Simulation summary

DFT-LDA gives Li/Si co-substituted wurtzite GaN with cation-site fractions of 2.08% Li and 4.17% Si (zero stress, single Ga45Si2LiN48 SQS, homogeneous polarization switching via the nonpolar h-BN-like phase) (remark: not checked against measurements) a polarization reversal barrier of 463.1 meV per formula unit, a reaction energy of polarization switching, E_final − E_initial, without dopant rearrangement of -0.1 meV per formula unit and a ferroelectric polarization Ps along c, half of the total reversal 2P_s of 137.3 μC/cm².
HSE06 on r²SCAN+rVV10 geometries gives Pca2₁ ZrO2 with 3.12% Be on cation sites, compensated by vacancies on 1.56% of O sites (ε = 0% (biaxial), (001) film, Zr31BeO63 SQS supercell, uniform P reversal along the tetragonal-mediated path) (remark: not checked against measurements) a polarization reversal barrier of 20.1 meV per formula unit.
HSE06 on r²SCAN+rVV10 geometries gives wurtzite AlN with In on 4.17% of the cation sites and La on 4.17% of the cation sites (stress-free, one quasi-random Al44In2La2N48 cell, lowest unconstrained path found for polarization reversal in 48 formula units) (remark: not checked against measurements) a polarization reversal barrier of 76.9 meV per formula unit.
DFT (PBEsol) predicts that polar o-HfO2 co-doped on the cation sublattice with Mg (3.12%) and Mo (3.12%) (zero stress, one Hf30MgMoO64 SQS supercell, coherent switching, oxygen moving across the cation planes, Pbcm pathway) (remark: not checked against measurements) has a polarization reversal barrier of 161.1 meV per formula unit, a reaction energy of polarization switching, E_final − E_initial, without dopant rearrangement of -0.7 meV per formula unit and a ferroelectric polarization Ps along c, half of the total reversal 2P_s of 68.8 μC/cm².